Calculations on Ag migration along a Σ3 [1-10](111) symmetric tilt boundary of bcc-Mo with GGA-PBEsol (remark: the same calculation in r2SCAN missed its lab check) yield an E_seg relative to the most stable bulk Mo site (negative = bound) of -1.16 eV. Calculations on Ru diffusion along the coincidence interface of Mo(001) with TiN(001) (8:9 surface unit cells, twist angle 45°, in-plane strain in TiN of -0.7% and -0.7%) with r²SCAN (remark: this method missed its lab check; an idealized interface) yield an E_seg relative to the most stable bulk Mo site (negative = bound) of -2.03 eV. With r²SCAN, we obtain for F diffusion along the coincidence interface of Mo(110) with Si-terminated 3C-SiC(111) (6:5 surface unit cells, twist angle 19.5°, in-plane strain in SiC of 2.3% and 0.2%) (remark: this method missed its lab check; an idealized interface) an E_seg relative to the most stable bulk Mo site (negative = bound) of -2.75 eV.